First-principles data

crystal	symmetry	functional	E_f [eV per atom]
Ta35WN18	Cm, no. 8	DFT (PBEsol)	-1.03